Computed values

Formula	Symmetry	Functional	Result
lithium zinc fluoride (Li2ZnF4)	C2/m, #12	DFT (r2SCAN)	ε_inf 2.00
lithium arsenide (LiAs)	P2_12_12_1, #19	DFT (r2SCAN)	ε_inf 10.78; min. optical phonon freq. (Γ point) 46 cm-1; highest optical phonon frequency for q → 0 including the nonanalytic term 365 cm-1